Computed values

- strontium gallium aluminum germanide Sr7Ga4Al6Ge36 [P23, No. 195]: r²SCAN density 4.95 g/cm³, energy above competing phases 62 meV/atom, cohesive energy 3.72 eV/atom, states at Fermi level 0.17 per eV per atom
- TlMnO2 [P-1]: r²SCAN density 6.76 g/cm³, energy above competing phases 15 meV/atom, cohesive energy 4.29 eV/atom
- CsCl-type LiAg [Pm-3m]: r²SCAN density 6.14 g/cm³, energy above competing phases 11 meV/atom, cohesive energy 2.38 eV/atom, states at Fermi level 0.28 per eV per atom; vs measured: density 5.99 g/cm³ (CsCl type)
- Li8Al16Nb5V3N32 [P1]: SCAN density 3.65 g/cm³
- AgInSi2As4 [I-4, No. 82]: r²SCAN density 5.10 g/cm³, energy above competing phases 34 meV/atom, cohesive energy 3.39 eV/atom
- VO2F (vanadium dioxide fluoride) [Cc, No. 9]: r²SCAN density 3.49 g/cm³, energy above competing phases 54 meV/atom, cohesive energy 5.40 eV/atom
- zirconium nitride Zr2N [P42/mnm, No. 136]: GGA-PBEsol density 6.91 g/cm³, energy above competing phases -32 meV/atom, states at Fermi level 0.49 per eV per atom
- niobium vanadium oxide Nb4VO5 [P4/mmm, No. 123]: GGA-PBEsol density 7.07 g/cm³, energy above competing phases 25 meV/atom, states at Fermi level 0.47 per eV per atom
- LaDyTi2O5S2 [I4mm, No. 107]: r²SCANh density 5.31 g/cm³
- Bi3SbAs2 [Cm, No. 8], NSP calculation: r²SCAN density 8.19 g/cm³, cohesive energy 2.53 eV/atom, states at Fermi level 0.017 per eV per atom
- InGeSe3 [R-3, No. 148]: r²SCAN+rVV10 density 5.52 g/cm³, energy above competing phases -44 meV/atom, cohesive energy 3.48 eV/atom
- Ba-Pd compound BaPd [P63/mmc, No. 194]: r²SCAN density 6.50 g/cm³, energy above competing phases -20 meV/atom, cohesive energy 3.66 eV/atom, states at Fermi level 0.23 per eV per atom